DFT results

| compound | symmetry | system | theory | remark | result |
|---|---|---|---|---|---|
| LiPd2Au9 | P-3m1 | - | PET-OMat-S (machine-learned potential) | - | elastic stiffness coefficient c44 19.39 GPa; polycrystalline Poisson's ratio ν (Hill average) 0.413; polycrystalline longitudinal sound velocity 3.132 km s⁻¹; polycrystalline transverse sound velocity 1.208 km s⁻¹; Debye temperature derived from elastic moduli 158.2 K |
| SrFeCoSi2 | I-4m2 | +2.25% (001) biaxial strain | PBEsol | - | volume 16.4 A^3/atom |
| LaPd2Al | R-3m | - | LDA | - | volume 19.8 A^3/atom |
| W3Ru | Pm-3n | - | r²SCAN | - | volume 15.5 A^3/atom |
| RbCsTe | P4/nmm | - | GW (G₀W₀@r2SCAN) | - | calculated lowest direct band-gap energy E_dir 3.107 eV |
| BaIrSnO6 | P312 | - | rev-vdW-DF2 | not the ground state | volume 15.9 A^3/atom |
| Ni6BSn2 | Fm-3m | - | r²SCAN | - | lattice constant a 7.550 Å; calculated density 9.266 g/cm³; average nearest-neighbor distance 2.102 Å |
| MgCd4Se2Te3 | R3m | P = 6 GPa | PET-OMat-S (machine-learned potential) | without LO-TO splitting | highest Γ-point phonon frequency 307 1/cm |
| LiTlInNbTe4 | I222 | - | r²SCAN | - | electron effective mass 0.42 m_0 |
| EuBi2O4I | P4/mmm | - | PBEsol+U+SOC | - | highest spin magnetic moment among all atomic sites 5.896 μB; magnitude of the largest atomic orbital magnetic moment 1.312 μB |
| Sr2AgAuNi2Si4 | C222 | - | r²SCAN | without LO-TO splitting | highest Γ-point phonon frequency 337 1/cm |
| GaAlB2N4 | Amm2 | - | r²SCAN | without LO-TO splitting | highest Γ-point phonon frequency 952 1/cm |